{"formula": "nickel(III) sulfide", "sg": "R-3, rhombohedral", "xc": "MACE-MPA-0 (machine-learned potential)", "atomic volume [Å³/atom]": 15.6}